First-principles data

[DFT (PBEsol)] ordered In0.25Ga0.25Al0.5P (space group Pmm2), neutral aluminum self-interstitial (Al_i), 64-atom cell, chemical potentials of the pure elements (remark: doubtful): formation energy = 2.47 eV
[hybrid DFT (HSE06)] ScRh2Si (space group I4/mmm), neutral antisite scandium on the rhodium sublattice (Sc_Rh), 32-atom cell, chemical potentials of the pure elements (remark: doubtful: it includes the strain energy of another functional's geometry): formation energy = 2.18 eV